Calculated properties

Formula  Space group  System  Functional  Remark  ΔEf [eV atom⁻¹]  observed
TiCdSi2O7  C2  -  DFT-PBEsol  -  -2.6  -
IrVGe  P-42m  -  DFT-HSE06  -  -0.5  -
Pd3TeSSe4  P3m1  -  PET-MAD-S 1.6 (machine-learned potential)  doubtful: it includes the strain energy of another functional's geometry  -0.3  -
Nb2CrHfC4  C2/m  spins ferromagnetic  DFT-r2SCAN  doubtful: it includes the strain energy of another functional's geometry  -0.6  -
InAu  P21/m  -  DFT (LDA)  doubtful: it includes the strain energy of another functional's geometry  -0.2  InAu (phase not stated): formation enthalpy = -10.8 kcal/mol, or -0.234 eV/atom (298.15 K)
monoclinic BiBaO3  C2/m  -  vdW-DF2  -  -2.2  -
Cu3Pt5  P4/mmm  -  optB88-vdW  -  -0.1  -
La6O6SeS2  P-31m  -  DFT-PBEsol  -  -3.2  -